Simulation summary

compound	symmetry	functional	result
iridium monosilicide	P2₁/c, #14	r2SCAN	elastic modulus c11 293 GPa; elastic modulus c12 207 GPa; elastic modulus c13 137 GPa; elastic modulus c22 484 GPa; elastic modulus c23 189 GPa; elastic modulus c33 285 GPa
GdY₁₅O₂₄	C2, #5	r2SCAN	elastic modulus c44 74.6 GPa; elastic modulus c55 54.8 GPa; elastic modulus c66 73.2 GPa; elastic modulus c15 -0.1 GPa; elastic modulus c25 -0.1 GPa; elastic modulus c35 0.0 GPa